At the DFT (r2SCAN) level, AlIrRuY2 (space group Imm2, no. 44) shows an absorption of a small sphere in water (400 to 700 nm) of 14 μm²/μm³ and an absorption of a small sphere in water (700 to 1350 nm) of 5.5 μm²/μm³.
At the r2SCAN+rVV10 level, Rh2Se (space group Cmcm) shows an absorption of a small sphere in water (400 to 700 nm) of 9.8 μm²/μm³ and an absorption of a small sphere in water (700 to 1350 nm) of 3.0 μm²/μm³.
According to DFT (r2SCAN), In2Pt9Zr (space group P4/mmm, no. 123) has an absorption of a small sphere in water (400 to 700 nm) of 10 μm²/μm³ and an absorption of a small sphere in water (700 to 1350 nm) of 3.4 μm²/μm³.
At the DFT (r2SCAN) level, Au3TaZn2 (space group P4/mmm, no. 123) shows an absorption of a small sphere in water (400 to 700 nm) of 20 μm²/μm³ and an absorption of a small sphere in water (700 to 1350 nm) of 2.9 μm²/μm³.
According to DFT (r2SCAN), DyGe2Ni2 (space group I4/mmm, no. 139) has an absorption of a small sphere in water (400 to 700 nm) of 20 μm²/μm³ and an absorption of a small sphere in water (700 to 1350 nm) of 8.5 μm²/μm³.
According to DFT (r2SCAN), WMo4Si3 (space group I4/mcm) has an absorption of a small sphere in water (400 to 700 nm) of 11 μm²/μm³ and an absorption of a small sphere in water (700 to 1350 nm) of 4.0 μm²/μm³.
At the DFT (r2SCAN) level, Au6GaZn8 (space group R-3, no. 148) shows an absorption of a small sphere in water (400 to 700 nm) of 15 μm²/μm³ and an absorption of a small sphere in water (700 to 1350 nm) of 5.0 μm²/μm³.
According to DFT (r2SCAN), GaPdRhZn (space group P4mm, no. 99) has an absorption of a small sphere in water (400 to 700 nm) of 22 μm²/μm³ and an absorption of a small sphere in water (700 to 1350 nm) of 7.1 μm²/μm³.